DFT results

Calculations on TlCu15ZnBe7Ge8Te32 (space group P1, triclinic) with HSEsol yield an atomic volume of 25.7 Å3/atom.